Calculated properties

Within HSE06 on r2SCAN geometries, an O atom (bonded to 3 In and 1 Zn; 3.00 Å from the defect) at interstitial H (charge -1; as H on metal; nearest metals Zn at 1.7 Å, Zn at 1.7 Å, Zn at 2.1 Å, Zn at 2.6 Å and In at 3.1 Å) in amorphous In-Zn mixed oxide with a molar In-to-Zn ratio of 1:5 (remark: such values missed their lab check; a learned potential made the glass; usually not the lowest form at this charge; the sign means little, as η is near 1) is found to have a quadrupole coupling C_Q of ¹⁷O of -1.93 MHz.

An In atom (neighbours O at 2.18, 2.21, 2.23, 2.29 and 2.43 Å; H at 1.72 Å; nearest metal Ga at 3.04 Å; 1.72 Å from the defect) at interstitial H (charge -1; as H on metal; nearest metals In at 1.7 Å, In at 3.0 Å, Ga at 3.1 Å, Ga at 3.3 Å and Ga at 3.6 Å) in amorphous In-Ga-Zn oxide (In:Ga:Zn = 2:3:1) was studied in r2SCAN (remark: such values missed their lab check, which had only other elements; a learned potential made the glass; usually not the lowest form at this charge), where its quadrupole coupling C_Q of ¹¹⁵In equals -409 MHz and its field-gradient asymmetry η equals 0.18.

Within r2SCAN, an O atom (bonded to 2 Ga and 2 Zn; 3.88 Å from the defect) at an O vacancy with one H 2.4 Å away (charge -1; as H on metal; the missing O was bonded to 1 Ga and 2 Zn; the metals nearest to the vacant site are Ga at 1.4 Å, Zn at 1.6 Å, Zn at 1.7 Å, Ga at 3.3 Å and Ga at 3.4 Å) in amorphous Ga-Zn mixed oxide with a molar Ga-to-Zn ratio of 1:1 (remark: such values missed their lab check; a learned potential made the glass; metals trap two of the electrons; the sign means little, as η is near 1) is found to have a quadrupole coupling C_Q of ¹⁷O of -2.54 MHz and a field-gradient asymmetry η of 0.99.

Within harmonic transition-state theory on optB88-vdW//rev-vdW-DF2, the reaction Si3H8* → SiH3SiH2SiH2* + H* on Ru/Si-terminated CsCl-type RuSi(110) precovered with 6.2 CO per nm² (0.97 nm² cell) (remark: the same calculation in rev-vdW-DF2 missed its lab check on clean surfaces' barriers) is found to have a log10 of the backward rate constant in s⁻¹ (300 °C, per site at unit coverages) of 4.4 and a log10 of the reaction probability per collision from the gas (300 °C, if the layer doesn't block it) of -0.8.

Interstitial W in stibnite Sb2S3 [Pnma] was studied in DD-RSH-CAM (remark: this charge state isn't settled), where its distance from the W atom to its nearest neighbour, S (charge -4) equals 2.31 Å.

the aqueous cleavage of the Si-N bond of Si(OPO(OH)2)(OH)2-NHSiH3 (a cluster model of nitride in phosphoric acid) by HO2⁻ (keeping its O-O bond) (3 further explicit waters, etchant at 1 mol/L, associative path) was studied in B3LYP-D4/C-PCM (remark: this method missed its lab check; ωB97M-V's Si-N barriers are far below those from measured etch rates), where its Gibbs energy rise at 25 °C (between the two points that set ωB97M-V's barrier) equals 66.1 kJ/mol.

Within r2SCAN, lanthanum-site vanadium in hexagonal La2O3 [P-3m1] (spin magnetic moments of 1 and 0 μB in charge states +3 and +2, respectively) (remark: one charge would lose its carrier to a band) is found to have a mass-weighted displacement ΔQ between the charge states (+3/+2) of 3.11 amu^½ Å and a largest displacement of an atom between the charge states (+3/+2) of 0.16 Å.

The removal of one surface atom as GeBr(g) on Ge(110), with one H on each top Ge atom, after replacing 6.6 H per nm² by Br (1.36 nm² cell) was studied in r2SCAN+rVV10 (remark: not checked against measurements; an upper bound), where its removal energy (at the easiest site found, with any ligands taken from the surface) equals 4.03 eV.

Within r2SCAN+rVV10//rev-vdW-DF2, CH2* on F-precovered Rh(111), 11.9 F nm⁻² (surface cell area 1.01 nm²) (remark: the same calculation in rev-vdW-DF2 missed its lab check on clean surfaces; the slab's lower magnetic state isn't used) is found to have a formation energy (against CH4(g) and H2(g)) of 1.15 eV and a change in adsorption energy from the clean surface (positive if weaker) of 0.54 eV.

Within r2SCAN ΔSCF on r2SCAN+rVV10 geometries, a surface Ga atom (bonded to 3 N, and to Cl of the adsorbate; 0.1 Å below the adsorbate-free surface's top heavy atom; one of 2 alike) beside intact adsorbed ZrCl4 on pristine GaN (10-10) facet (coverage 1.01 × 10¹⁴ cm⁻²) (remark: its lab check passed, but had no case like this) is found to have a core-level Ga 2p3/2 binding-energy shift (relative to the substrate's own line) of 0.99 eV, an initial-state part of the Ga 2p3/2 shift (relative to the substrate's own line) of 0.92 eV and a final-state (screening) part of the Ga 2p3/2 shift (relative to the substrate's own line) of 0.07 eV.

Within r2SCAN, a Zn atom (bonded to 4 O; 2.52 Å from the defect) at interstitial H (charge -1; as a hydroxyl; nearest metals Ga at 2.5 Å, Zn at 2.5 Å, Ga at 2.6 Å, Ga at 2.7 Å and Ga at 2.9 Å) in amorphous Ga-Zn mixed oxide with a molar Ga-to-Zn ratio of 5:1 (remark: such values missed their lab check; a learned potential made the glass; metals trap two of the electrons) is found to have a quadrupole coupling C_Q of ⁶⁷Zn of 19.0 MHz and a field-gradient asymmetry η of 0.82.

H3O⁺-mediated hydrolytic rupture of the Zr–N bond of the oxidized zirconium nitride surface model ZrF3-NH2 in aqueous acid (1 M etchant, +3 explicit H2O, hydrolytic cleavage) was studied in ωB97M-V/SMD//B3LYP-D4 (remark: this method missed its lab check; includes the metal's uptake of water; the metal may hold too few waters), where its electronic energy of the reactant complex relative to the separated reactants equals -242.4 kJ/mol, its electronic energy of the transition state relative to the separated reactants (Zr-N breaks and H transfer) equals -192.8 kJ/mol and its electronic energy of the product complex relative to the separated reactants equals -240.9 kJ/mol.

Within HISS, an O vacancy holding one H in amorphous In-Ga-Sn-Zn oxide (In:Ga:Sn:Zn = 2:1:1:2) (remark: a learned potential made the glass; not checked against measurements; some of its traps are shallow in r2SCAN, and may ionise in a larger cell; at some sites another trap is over 1 eV lower) is found to have a standard deviation over sites of the transition level (+1/-1) of 0.34 eV and a standard deviation over sites of the transition level (+1/-1, after any downhill hop at each charge) of 0.34 eV.

Within r2SCAN+rVV10 with HSE06 band edges, magnesium in an interstitial position in monoclinic BiSbTe3 [P2/m] (atomically ordered alloy, each species in equilibrium with its pure elemental phase) (remark: an unsure finite-size correction; a lower state may be missing; not checked against measurements) is found to have a formation energy with Fermi level in mid gap of -0.92 eV and a most stable charge with Fermi level in mid gap of 2 e.

Within optB88-vdW//rev-vdW-DF2, the elementary step CH3CHCH* → CH3CCH* + H* at the Si/Ti-terminated (0001) surface of Ti5Si3 (remark: the same calculation in rev-vdW-DF2 missed its lab check; the program warned about an electronic state; no saddle, as the path falls straight to the products) is found to have an energy of the proposed path's top above the adsorbed reactant of 0.02 eV.

vanadium and nitrogen co-doped monoclinic ZrO2 (P21/c) with cation-site and anion-site dopant fractions of 6.25% and 3.12% respectively (cell and ions relaxed to zero stress, single Zr30V2O62N2 SQS cell) was studied in LDA (remark: not checked against measurements), where its mean optical permittivity equals 5.53.

Pt on C's site in Si2CN4 [Aea2] was studied in HSE06 (remark: spin-orbit coupling matters here, and is left out; less sure for a partly filled d or f shell; the host's gap may be too narrow), where its transition level above valence band (+1/0) equals 0.38 eV, its transition level below conduction band (+1/0) equals 5.40 eV, its transition level above valence band (0/-1) equals 3.10 eV, its transition level below conduction band (0/-1) equals 2.69 eV, its transition level above valence band (-1/-2) equals 3.87 eV and its transition level below conduction band (-1/-2) equals 1.92 eV.

Within binary-encounter-Bethe (BEB) theory on G0W0 levels//ωB97X-D3(BJ), gaseous Ni(OH) (name: hydroxonickel) (remark: not checked against measurements) is found to have an electron-impact ionization rate coefficient (Maxwellian electrons, kT = 2 eV) of 2.9e-16 m³/s, an electron-impact ionization rate coefficient (Maxwellian electrons, kT = 3 eV) of 1.9e-15 m³/s, an electron-impact ionization rate coefficient (Maxwellian electrons, kT = 5 eV) of 1e-14 m³/s and an electron-impact ionization rate coefficient (Maxwellian electrons, kT = 10 eV) of 4.7e-14 m³/s.

A Ga atom (bonded to 4 O at 1.80 to 1.89 Å; 1.2 Å from the defect's centre; 0.8 Å into the amorphous InGaZnO4 from the interface) at an O vacancy with added 2 H (charge +4; 1.9 Å into the amorphous InGaZnO4 from the interface) in a stack of amorphous Al2O3 on an amorphous InGaZnO4 substrate was studied in r2SCAN ΔSCF on HSE06 geometries (remark: atoms' shifts narrowly missed their lab check; one small model of the interface; includes a wider rearrangement of the stack; atoms move off their sites; the passivant doesn't stay bonded at the defect), where its core-level Ga 2p binding-energy shift (relative to the mean line inside the amorphous InGaZnO4 without the defect) equals 1.77 eV.

a threefold-coordinated Ga atom with one dangling bond and three N neighbours, near the interface between SiO2 and the polar faces of GaN (0.7 Å into the GaN from interface 1, the Ga face, (0001), of GaN against SiO2, total charge 0, reaction: among the atoms of Ga-H + H2O, a step that breaks Ga-H and O-H and forms Ga-O, Ga-H and H-H) was studied in r2SCAN (remark: one path at one site in one model; a more direct path may be much lower; not checked against measurements), where its forward barrier equals 0.98 eV and its reverse barrier equals 0.05 eV.

a supported Nb_3 cluster on bare α-Al2O3(0001) (lowest in energy among the flat-lying isomers) was studied in r2SCAN+rVV10, where its shortest Nb-Nb distance within the cluster equals 2.42 Å, its shortest distance to a surface O atom equals 2.06 Å, its net Bader charge on the cluster equals 1.19 e, its net Hirshfeld spin moment on the cluster equals 0.9 μB and its adhesion energy against the free cluster frozen in this shape (positive if bound) equals 7.07 eV.

S at a regular As–As bond near the interface of Al2O3 on In0.5Ga0.5As(001) with an As-terminated surface (1.2 Å deep in In0.5Ga0.5As, interface 1, top As-terminated In0.5Ga0.5As(001)/Al2O3 interface) was studied in r2SCAN (remark: one site in one model; shallow levels aren't counted; the passivant doesn't stay bonded at the defect; includes a wider rearrangement of the stack), where its stable charge with the Fermi level at the VBM of In0.5Ga0.5As equals 1 e and its stable charge with the Fermi level at the CBM of In0.5Ga0.5As equals 0.00 e.

Within r2SCAN+rVV10, wurtzite AlN alloyed with Zn and Hf at 8.33% and 8.33% of the cation sites, respectively ((0001) layer, -1% biaxial strain, one quasi-random Al40Zn4Hf4N48 structure, lowest polarization-inversion path found with no constraint on the path, 48 formula units) is found to have a volume per cation site (at the transition state) of 21.76 Å³, a c/a ratio (at the transition state) of 1.639 and a calculated band gap (at the transition state) of 2.9 eV.

Within r2SCAN+rVV10, the reaction Ge-O + HBr → Ge-Br + H-O of one molecule with one Ge-O bond in GeO2 in the amorphous state (in the product state after cleavage of one typical Ge–O bond (length 1.76 Å, Ge–O–Ge angle 116°, Ge center bound to 4 O, departing O to 2 Ge)) (remark: a learned potential made the glass; the attacked bond doesn't fully break) is found to have a Bader charge of the attacked Ge of 2.33 e, a Bader charge of the leaving O of -1.27 e, a Bader charge of the molecule's Br of -0.46 e and a Bader charge of the transferred H of 0.68 e.

Within ωB97X-D3(BJ), the product complex of the gas-phase silylation Hf(N(CH3)2)3Cp + SiH4 → Hf(N(CH3)2)2(SiH3)Cp + HN(CH3)2 (singlet) is found to have a H-N distance (bond that the reaction forms) of 1.02 Å and a H-N Mayer bond order (bond that the reaction forms) of 0.93.

Zirconium-site calcium adjacent to zirconium-site silicon in monoclinic ZrO2 [P21/c] (charge -2, C1 symmetry, local vibrational mode: the highest of 3, mainly a stretch of O-Si) was studied in HSE06 at r2SCAN's lattice (remark: its lab check passed, but had no case like this), where its harmonic wavenumber equals 978 cm-1.

Within LAK with a full core hole on r2SCAN geometries, an O atom (neighbours Ga at 1.84 Å (which has 5 O), Ga at 1.93 Å (5 O), Ga at 2.07 Å (5 O)) in amorphous In-Ga mixed oxide with a molar In-to-Ga ratio of 1:2 (quenched structure 1, no defects, broadening of 1 eV, energy axis shifted so the ZnO peak matches experiment) (remark: not checked against measurements; a learned potential made the glass) is found to have a peak cross-section of the O K-edge absorption (1st of 2 peaks) of 0.95 Mb and a peak cross-section of the O K-edge absorption (2nd of 2 peaks) of 1.04 Mb.

Within r2SCAN, an O atom (bonded to 3 In at 2.08 to 2.10 Å) in amorphous In-Ga-Zn oxide (In:Ga:Zn = 10:1:1) (defect-free, quenched sample 7) (remark: such values missed their lab check; a learned potential made the glass) is found to have a quadrupole coupling C_Q of ¹⁷O of 4.41 MHz and a field-gradient asymmetry η of 0.33.

An O atom (bonded to 3 Ga; 2.31 Å from the defect) at an O vacancy holding one H (charge +1; as H on metal; the missing O was bonded to 3 Ga; nearest metals Ga at 1.9 Å, Ga at 2.2 Å, Ga at 2.6 Å, Ga at 2.7 Å and Ga at 2.9 Å) in Ga2O3 in the amorphous state was studied in r2SCAN (remark: not checked against measurements; a learned potential made the glass; without the cell's charged background, about 0.2 eV higher per unit of positive charge; with the core hole its sign may differ), where its initial-state O 1s binding-energy shift (relative to its element's mean in the defect-free film) equals 0.37 eV and its initial-state O 1s binding-energy shift (relative to the same atom without the defect) equals 0.54 eV.

Within optB88-vdW//rev-vdW-DF2, H2 adsorbed on Al/Rh-terminated RhAl(110) precovered with 8.9 CH3 per nm² (1.01 nm² cell) (remark: the same calculation in rev-vdW-DF2 missed its lab check on clean surfaces) is found to have an adsorption energy (negative if bound) of -0.08 eV.

Within r2SCAN, an O atom (bonded to 1 Ga and 3 Zn; to 1 Ga and 2 Zn without the defect; 2.63 Å from the defect) at interstitial H (charge -1; as H on metal; nearest metals Zn at 1.6 Å, Zn at 1.7 Å, Ga at 3.0 Å, Ga at 3.1 Å and Zn at 3.6 Å) in amorphous In-Ga-Zn oxide (In:Ga:Zn = 1:1:4) (remark: not checked against measurements; a learned potential made the glass; usually not the lowest form at this charge; without the cell's charged background, about 0.2 eV higher per unit of positive charge; with the core hole its sign may differ) is found to have an initial-state O 1s binding-energy shift (relative to its element's mean in the defect-free film) of -0.22 eV and an initial-state O 1s binding-energy shift (relative to the same atom without the defect) of 0.26 eV.

Within RPBE//rev-vdW-DF2, the dissociation of adsorbed MoBr4 into adsorbed MoBr3 and Br on B-precovered Mo(110) (23.2 B atoms per nm²) (surface cell area 1.12 nm²) (remark: no saddle was found on the path) is found to have an energy of the proposed path's top relative to the gas-phase reactant of 0.32 eV.